First-principles data

According to DFT-r2SCAN, Ba2Pt (R-3m) has a λep⟨(ħω)²⟩ with the r²SCAN functional of 8 meV² and an Allen–Dynes logarithmic average frequency of 6.6 meV.
According to r2SCAN+rVV10 with independent particles and HSE06's gap, chalcopyrite CuAlTe2 has a difference in optical absorption threshold between polarizations of 0.07 eV, an ε∞ (IPA) of 8.04, a maximum theoretical power conversion efficiency (PCE) of a solar absorber layer 500 nm thick of 14.6 % and an absorption coefficient at 589 nm of 0.00 per μm.
At the DFT-r2SCAN level, the B8O(011) surface (Cm) (remark: may be polar) shows an E_surf of 3.2 J m-2.
At the r2SCAN+U level, Cu2NiO3 (Pmmn) (remark: without scattering by spins) shows a r2SCAN+U phonon thermal conductivity in the a direction at 300 K from Boltzmann transport theory of 25.43 W/(m K), a κ_lat,b (300 K, BTE, r²SCAN+U) of 20.07 W/(m K), a lattice thermal conductivity along the c axis at 300 K (BTE, r2SCAN+U) of 15.59 W/(m K), a maximum directional κL at 300 K from the r2SCAN+U phonon Boltzmann transport equation of 25.43 W/(m K) and a r2SCAN+U BTE mean phonon thermal conductivity at 300 K neglecting phonon-isotope scattering of 20.74 W/(m K).
At the DFT-r2SCAN level, Ta2Cu (I4/mmm) shows a photon-energy span of the hyperbolic band of 0.00 eV, a CIELAB chroma C*ab of 3, a L* value of 78.3, a CIELAB red–green component of -1, a color coordinate b* of 3 and a minimum plasma energy over polarizations of 5.11 eV.
According to Boltzmann equation in r2SCAN, ferroelectric LiTaO3 has a proportion of κL due to wave-like phonon tunnelling at 300 K (Boltzmann equation, r2SCAN) of 6.28 %, a ratio of the largest to the smallest principal lattice thermal conductivity at 300 K calculated with r2SCAN of 1.4, a lowest directional κL at 300 K (r2SCAN) of 5.92 W/(m K), a mode-averaged phonon linewidth normalized by frequency at 300 K with the r2SCAN meta-GGA of 2.6 % and a Tr(κL)/3 at 300 K from DFT (r2SCAN) and the Boltzmann transport equation of 6.71 W/(m K). Experiment gives it a thermal conductivity of 4.4 W/(m K) (trigonal).
At the DFT-HSE06 level, SrZrO3 (Pnma) (temperature: 600) shows a BTE-calculated κ_latt in the direction of easiest heat flow at 600 K (DFT-HSE06) of 2.23 W/(m K), an isotopically pure mean κL at 600 K (HSE06, BTE) of 2.21 W/(m K), a relative contribution of four-phonon processes to the scattering of heat-carrying modes at 600 K, from the Boltzmann transport equation with HSE06 of 19.3 %, a phonon MFP at 50% of cumulative κL at 600 K from the HSE06 Boltzmann transport equation of 7.6 nm, an aa component of the lattice thermal conductivity tensor at 600 K (phonon Boltzmann equation, DFT-HSE06) of 2.17 W/(m K) and a BTE-calculated LTC along the b axis at 600 K using HSE06 of 2.23 W/(m K).
At the DFT-r2SCAN level, CuInSiTe4 (I-4) shows an a-axis lattice thermal conductivity at 300 K (r2SCAN, phonon BTE) of 3.63 W/(m K), a component of the lattice thermal conductivity tensor along b at 300 K (DFT-r2SCAN, BTE) of 3.63 W/(m K), a lattice thermal conductivity along the c axis at 300 K (BTE, r2SCAN) of 5.30 W/(m K), a phonon MFP at 50% of cumulative κL at 300 K from the Boltzmann transport equation with r2SCAN of 94.8 nm, a Tr(κL)/3 of the isotopically pure material at 300 K (BTE, r2SCAN functional) of 4.24 W/(m K) and a proportion of heat-carrying phonon scattering due to four-phonon interactions in an r2SCAN BTE calculation at 300 K of 11.5 %.
At the r2SCAN+rVV10 level, Hg5TeSe4 (I-4) shows a modulus of rigidity of 13 GPa and an elastic modulus (E) of 35 GPa.
At the DD-r2SCANH with spin-orbit coupling level, Hf3SnO8 (P1) shows a difference between the lowest direct and fundamental band gaps (E_dir − Eg) in DD-r2SCANH of 0.03 eV.
At the r2SCAN+rVV10 level, Sc5Sb4S (I4/mmm) shows a compression modulus of 76 GPa.
According to r2SCAN+U, AuCrO4 (P-1) has a mass density of 7.56 g/cm³ and a signed distance to the hull of all other phases (positive above) of 143 meV/atom.
At the DFT-r2SCAN level, Sr2Cu15Zn2 (R-3m) shows a photon-energy span of the hyperbolic band of 0.00 eV, a CIELAB chroma C*ab of 6, a L* value of 84.3, a CIELAB red–green component of 5, a color coordinate b* of 5 and a minimum plasma energy over polarizations of 4.47 eV.
At the DFT-r2SCAN level, V2N (P-3m1) shows a mass density of 6.15 g/cm³, a signed distance to the hull of all other phases (positive above) of 59 meV/atom, an E_coh of 5.73 eV atom⁻¹ and an electronic density of states at the Fermi level N(EF) of 0.57 per eV per atom. Experimentally, V2N (hexagonal, P-31m) has a density of 5.99 g/cm³ (theoretical density).
According to r2SCAN+rVV10, the Sr2Bi2Te5(0001) surface (P-3m1) has an E_surf of 0.1 J m-2.
At the HSE06+D3 level, LaTeCl (Pnma) shows a computed minimum direct energy gap of 1.42 eV, a mass density of 6.20 g/cm³ and a signed distance to the hull of all other phases (positive above) of -29 meV/atom.